Compound & Space group & Case & Theory & Remark & Result \\
\hline
Al₃V & I4/mmm & Al interstitial (Alᵢ), Al-Al dumbbell on Al's site, oriented about ⟨001⟩, D022 structure & PBEsol + dilute-defect thermodynamics & not checked against measurements & effective formation energy at 300 °C in the stoichiometric crystal 4.99 eV; E_f^eff (300 °C, 0.2 at.% excess Al) 4.57 eV; E_f^eff (300 °C, 0.2 at.% excess V) 5.31 eV \\
amorphous HfO₂ with 6.7 OH per 100 Å² of surface & - & reaction O-[C3H9Si]* + HfCp2Me2 → O-Hf(C5H5)2Me* + [C3H9Si]Me (HfCp2Me2 = bis(cyclopentadienyl)dimethylhafnium) at a full inhibitor layer of (dimethylamino)trimethylsilane (bound by SiMe3(NMe2) + H* → SiC3H9* + C2H7N; 2.5 per nm²), less one molecule per cell,, 1.19 nm² cell, gas at 10 Pa & transition-state theory on optB88-vdW//r²SCAN+rVV10 & not checked against measurements; a higher saddle may lie on the way; an unconfirmed saddle; one patch of a glass that a learned potential made; with estimated vibrations & log10 of net reaction events per site per second at 150 °C, disregarding competing reactions -29.5; log10 of net reaction events per site per second at 250 °C, disregarding competing reactions -24.0; log10 of net reaction events per site per second at 350 °C, disregarding competing reactions -20.6 \\
TeO⁺ formation from gas-phase TeOF (e⁻ + TeOF → TeO⁺ + F + 2e⁻) & - & - & B2GP-PLYP-D3(BJ)//ωB97X-D3(BJ) & not checked against measurements & minimum energy thermochemically required for the reaction at 0 K 12.71 eV \\
CH₂C(CH₂)OH(ads) → CH₂C(CH₂)O(ads) + H(ads) on the Cu(111) surface & - & - & rev-vdW-DF2 & not checked against measurements & energy of reaction with all species adsorbed separately 0.05 eV \\
CHNH(ads) → CNH(ads) + H(ads) on the Mo(110) surface & - & - & harmonic transition-state theory on optB88-vdW//rev-vdW-DF2 & the same calculation in rev-vdW-DF2 missed its lab check on barriers & lg(k_fwd/s⁻¹) at 200 °C 2.3; lg(k_fwd/s⁻¹) at 300 °C 4.2; lg(k_fwd/s⁻¹) at 400 °C 5.6; 300 °C reverse rate constant per site at unit coverages, log10(k/s⁻¹) 3.0 \\
the gas-phase reaction Ca(acac)2 → Ca(acac) + acac & - & acac: acetylacetonato & a collision-limit estimate on r²SCAN-D4//PBE0-D3(BJ) & not checked against measurements & upper bound on log10(k∞/s⁻¹) at 200 °C -35.4; upper bound on log10(k∞/s⁻¹) at 300 °C -25.6; upper bound on log10(k∞/s⁻¹) at 400 °C -18.7 \\
V_O at the 180° (100) DW in polar o-phase ZrO₂ (Pca2_1) & - & with the tetragonal pattern reversed and the polar layers in register, charge 0, defect at (0.25, 0.75, 0.25) of the non-polar parent's cell, 3-fold O site, one defect per 51 Å² of wall, wall moving with oxygen crossing the cation plane & r²SCAN+rVV10 & not checked against measurements & ΔE‡ for motion of the undefected domain wall, same area of wall 0.077 eV \\
amorphous In-Ga mixed oxide with a molar In-to-Ga ratio of 3:1 & - & O atom (bonded to 2 In and 1 Ga at 1.83 to 2.15 Å), defect-free, quenched sample 3 & DFT-r2SCAN & such values missed their lab check; a learned potential made the glass & ¹⁷O quadrupole coupling C_Q (eQV_zz/h) 4.52 MHz; electric-field-gradient (EFG) asymmetry η 0.25 \\
cyclo[CH₂CHCHCHCH₂CHCHCH](ads) → cyclo[CH₂CHCHCHCHCHCHCH](ads) + H(ads) on the Al-terminated (001) surface of θ-CuAl₂ & - & - & RPBE//rev-vdW-DF2 & not checked against measurements & energy of reaction with all species adsorbed separately 0.49 eV \\
bare tungsten(110) & - & reaction Ru(EtCp)(dmpd) → Ru(dmpd)* + EtCp* (Ru(EtCp)(dmpd) = (2,4-dimethylpentadienyl)(ethylcyclopentadienyl)ruthenium), 1.13 nm² cell & optB88-vdW//r²SCAN+rVV10 & r2SCAN+rVV10 missed its lab check on barriers; a higher saddle may lie on the way; crowded by its periodic images; the saddle may be that of another motion & ETS relative to the separated reactants -2.60 eV \\
Σ19 (116)[1-10] symmetric tilt grain boundary in diamond-cubic Si & - & - & DFT-r2SCAN & not checked against measurements & energy per unit area to cleave the defect-free crystal along the boundary planes 3.84 J/m^2 \\
underdense amorphous InGaZnO₄ of density 4.75 g/cm³ & - & O atom (neighbours Ga at 1.86 Å (which has 3 O), Zn at 2.01 Å (4 O), In at 2.22 Å (5 O); 3.04 Å from the defect) at an O vacancy (charge +1; the missing O was bonded to 2 In and 1 Ga; nearest metals Ga at 1.8 Å, In at 2.3 Å, In at 2.6 Å, Zn at 2.7 Å and Ga at 3.1 Å) & LAK on r²SCAN geometries & not checked against measurements; a learned potential made the glass; this form is never the stable one in HSE06 & A_iso(¹⁷O) -42.4 MHz; ¹⁷O hyperfine principal value (smallest in magnitude) -30.6 MHz; ¹⁷O hyperfine tensor eigenvalue of second-largest magnitude -31.0 MHz; largest-magnitude principal value of the ¹⁷O hyperfine tensor -65.6 MHz \\
NO* on PhEt-covered Ru(0001) (1.3 PhEt nm⁻²) & - & 1.59 nm² cell, PhEt: ethylbenzene & optB88-vdW//rev-vdW-DF2 & the same calculation in rev-vdW-DF2 missed its lab check on clean surfaces & adsorption energy E_ads (negative = bound) -2.88 eV \\
SiHBr(ads) on Si-terminated WSi₂(112), tetragonal phase & - & - & optB88-vdW//rev-vdW-DF2 & the same calculation in rev-vdW-DF2 missed its lab check; the surface itself rearranges & E_f [SiH₄(g)/HBr(g)/H₂(g) reference] -1.56 eV \\
Cu2O & Pn-3m & B on O's site & r²SCAN with HSE06 band edges & - & no-phonon line energy for electron trapping by the defect in charge state +1 1.03 eV; Franck–Condon relaxation energy on electron trapping by the +1 charge state 0.30 eV; ⟨ħω⟩ (e⁻ capture, initial q = +1) 17 meV; Huang–Rhys factor (lower bound) for electron capture in the +1 charge state 17.6; classical barrier for nonradiative electron capture in the +1 charge state 0.46 eV; PL band width W(300 K) for electron capture by the +1 state 0.30 eV \\
SrHfO₃ perovskite with 2 H_i and 1 V_Sr per 8 f.u. & - & lowest arrangement found, stress-free, space group Pm, pseudocubic axes a ≤ b ≤ c, single domain at 0 K and fixed strain & DFT-PBEsol & not checked against measurements & εr along a between E = −1 and +1 MV/cm 29.0; field-induced polarization along a at 1 MV/cm (stiffer sense) 2.44 μC cm⁻²; volumetric energy density on charging to 1 MV cm⁻¹ in the dielectrically stiffer sense along a 1.21 J/cm³; ΔPa at E = 1 MV/cm (softer polarity) 2.51 μC cm⁻²; energy storage density at 1 MV/cm along the a axis, in the softer sense 1.26 J/cm³ \\